Computed values

At the level of a mean-field microkinetic model on r²SCAN+rVV10//rev-vdW-DF2 (worse than guessing on published processes), thermal ALD of NiAl on Al/Ni-terminated NiAl(110) from Ni(dmap)2, then AlI3, then H2 (doses: 10 Pa for 2 s then 100 Pa for 10 s then 100 Pa for 10 s, with 5 s purges, dmap: 1-dimethylamino-2-propoxide) (remark: this model missed its lab check; growth from the precursor alone may be false; the model has no sink for the precursor's carbon, so any that stays limits growth; saturation is unsure, as dense layers rebuild the surface; self-limited growth, off the film's composition, with solid Al2O3 favoured; not yet steady) shows a net GPC (Al, 200 °C) of 0.00 atoms/nm², a net GPC (Ni, 200 °C) of 0.25 atoms/nm², a net GPC (Al, 300 °C) of 0.28 atoms/nm² and a net GPC (Ni, 300 °C) of 1.3 atoms/nm².

According to a mean-field microkinetic model on RPBE//rev-vdW-DF2 (worse than guessing on published processes), thermal ALD of CuAl on Al/Cu-terminated η2-CuAl(001) (axes b < c < a) from [CuI]3, then Al(CH3)3 (doses: 10 Pa for 2 s then 100 Pa for 10 s, with 5 s purges) (remark: this model missed its lab check; growth may be false or begin too cold, as the functionals may put it too far downhill; growth from the precursor alone may be false; saturation is unsure, as dense layers rebuild the surface; self-limited growth, off the film's composition) has a net GPC (Al, 100 °C) of 0.00 atoms/nm², a net GPC (Cu, 100 °C) of 1.5 atoms/nm², a net GPC (Al, 200 °C) of 0.037 atoms/nm² and a net GPC (Cu, 200 °C) of 4.1 atoms/nm².